Y3GeTe2 (C2/m), I-for-Te substitution (site 1 of 3), substituted fraction x = 1/12 by DFT-LDA (remark: doubtful: it includes the strain energy of another functional's geometry) -> energy of substitution 0.68 eV
Zn4TeSe3 (R-3m) by sX-LDA -> theoretical E_g 2.01 eV
AlGa2N3 (P-4m2), neutral Ga-site vacancy (site 3 of 3), 48 atoms per supercell, pure elements as reference by DFT (PBEsol) -> defect formation enthalpy ΔH_f 7.56 eV
Zn4Cu7Ni (P-1), Fe-for-Cu substitution (next to 7 Cu, 2 Ni and 3 Zn), substituted fraction x = 1/14 by DFT (r2SCAN) -> energy of substitution 0.43 eV
Ni4Pt4Co(100) (I4/mmm), thickness t = 15.8 Å by HISS -> net magnetic moment μ 0.87 μ_B/atom
ZrCr6Ge6 (P6/mmm), (10-11) surface, 11.5 Å film by DFT-LDA -> work function 4.53 eV
Ti4SiBi2 (I4/mcm) by DFT (PBEsol) -> electronic density of states near the Fermi level (within about 0.4 eV) 1.009 states/eV per atom, G_VRH 56.91 GPa, VRH Young's modulus 142.1 GPa, C11 164.6 GPa, C12 48.45 GPa, C13 55.90 GPa
Ga6N2P3As (P3m1), neutral As-site vacancy, 48 atoms per supercell, pure elements as reference by MACE-MPA-0 (machine-learned potential) -> defect formation enthalpy ΔH_f 1.32 eV